Q: What does ωB97M-V/SMD//B3LYP-D4 with no outer waters give for [In(C<sub>6</sub>H<sub>18</sub>N<sub>4</sub>)(H<sub>2</sub>O)<sub>2</sub>]³⁺ dissolved in water (distorted octahedral, singlet, ligand bound by 4 amine N; ligand, in any protonation state: triethylenetetramine)?
A: The IAO partial charge of In is 1.51 e, the intrinsic atomic orbital charge on the triethylenetetramine ligand is 1.14 e, the mean IAO fragment charge per aquo ligand is 0.18 e and the maximum hydrogen IAO charge is 0.441 e.